DFT results

[HSE06@PBE] SnCdBr₄ in C2/m: calculated lowest direct band-gap energy E_dir = 3.564 eV
[GW (G0W0 from PBE)] sphalerite (zinc monosulfide), under an applied pressure of 2 GPa: calculated lowest direct band-gap energy E_dir = 3.234 eV [experiment: ZnS (sphalerite, F-43m) at ambient pressure: band gap 3.7 eV (0 K)]
[hybrid DFT (HSE06)] MoWO₄ in P6̄m2: calculated lowest direct band-gap energy E_dir = 2.030 eV
[HSE06@PBE] Sn2SSe3 in P3m1, -2.25% biaxial strain in the (0001) plane, other dimensions held: calculated lowest direct band-gap energy E_dir = 1.479 eV
[DFT (r2SCAN)] ScLuSi₂O₇ in C2, +1.6% (010) biaxial strain, out-of-plane dimension fixed: calculated lowest direct band-gap energy E_dir = 5.368 eV
[DFT (PBEsol)] Ga₂InN₃ in I4̄m2, (001)-plane biaxial strain: -1%: calculated lowest direct band-gap energy E_dir = 0.666 eV
[DFT (PBEsol)] CaBi2O4 in Imma: calculated lowest direct band-gap energy E_dir = 1.799 eV
[DFT (r2SCAN)] lead zirconate titanate 50/50 in Pmm2: calculated lowest direct band-gap energy E_dir = 2.729 eV
[PBE0@PBE] Bi₂Mg₂Ca in P3̄m1: calculated lowest direct band-gap energy E_dir = 1.573 eV
[DFT (PBEsol)] Ga5BP6 in Cm: calculated lowest direct band-gap energy E_dir = 1.458 eV
[DFT-LDA] GaLiCs₂H₄F₂ in C2/m, +1% [001] uniaxial strain: calculated lowest direct band-gap energy E_dir = 2.297 eV
[GFN1-xTB (tight binding)] Mo₃WS₆Se₂ in Pm (remark: doubtful: it relaxed to a cell whose proportions differ from the given one's by over 8%): calculated lowest direct band-gap energy E_dir = 1.309 eV
[r2SCAN+rVV10] Li4ClI3 in P3m1: calculated lowest direct band-gap energy E_dir = 4.934 eV
[DFT (r2SCAN)] CsZnAs3O6 in R3: calculated lowest direct band-gap energy E_dir = 3.506 eV
[vdW-DF-cx] Zn₂CdSSe₂ in P3m1: calculated lowest direct band-gap energy E_dir = 1.087 eV
[vdW-DF] CdMgGe₂P₄ in I4̄, (001)-plane biaxial strain: -2.4%: calculated lowest direct band-gap energy E_dir = 1.629 eV